- CdO2Sn in No. 99: PBE+D3(BJ) E_f -1.02 eV atom⁻¹
- GaAlAsSb in P3m1: PBEsol E_f -0.18 eV atom⁻¹
- CaINNa2 in No. 123: optB86b-vdW E_f -0.79 eV atom⁻¹
- Cu5O4Tl3 in No. 5: MACE-MPA-0 (machine-learned potential) E_f -0.55 eV atom⁻¹
- As2CaGa2 in No. 14: PET-OMat-S (machine-learned potential) E_f -0.55 eV atom⁻¹
- BiCa2NbO6 in No. 123: MS2 (remark: doubtful: it includes the strain energy of another functional's geometry) E_f -2.18 eV atom⁻¹
- AlIn3N4 in No. 166: MACE-MPA-0 (machine-learned potential) E_f -0.03 eV atom⁻¹
- AuBr4Sc in No. 12: PBE+D3(BJ) E_f -1.24 eV atom⁻¹